Calculated properties

According to HSE06, neutral antisite germanium on the iodine sublattice (Ge_I) (next to 2 Ge) in Cs2GeI4 [I4/mmm, #139] (35-atom cell) has a total magnetization of the cell of 1 μB and a maximum local spin moment of 0.372 μB.
According to PET-OMat-S (machine-learned potential), a neutral copper vacancy (V_Cu) in NiCuAl4 [P-3m1, #164] (24-atom cell, from the pure elements) has a defect formation energy of 1.1 eV.
At the r²SCAN+rVV10 level, substitutional copper on the gallium site (Cu_Ga) in GaS [R-3m, #166] (1 in 14) shows a ΔE_sub of 1.7 eV.
At the r2SCAN level, substitutional antimony on the phosphorus site (Sb_P) (site 3 of 3) in Al4NP3 [R3m, #160] (1 in 12) shows an a-axis lattice constant of 3.720 angstrom, a lattice parameter c of 36.67 angstrom, a doped-site bond distance d_avg, averaged over the 4 nearest neighbours of 2.518 angstrom and a change in average atomic volume of 2.589 %.